DFT results

Calculations on Ca4MgZn3Ge4 in Imm2, no. 44 with GGA-PBEsol yield a density of states N(E) averaged over approximately E_F ± 0.4 eV of 0.198 states/eV per atom.
Calculations on Nb2SSeTe2 in P3m1, no. 156 (-0.5% biaxial strain in the (0001) plane) with HSE yield a density of states N(E) averaged over approximately E_F ± 0.4 eV of 0.646 states/eV per atom.
With rVV10, we obtain for SnGe11 in C222, no. 21 a density of states N(E) averaged over approximately E_F ± 0.4 eV of 0.054 states/eV per atom.
Calculations on Ti8CoZn3 in P4/mmm, no. 123 with BEEF-vdW yield a density of states N(E) averaged over approximately E_F ± 0.4 eV of 0.898 states/eV per atom, a spin polarisation near the Fermi level of -0.18 % and a max. atomic spin moment m_s of 0.625 μB.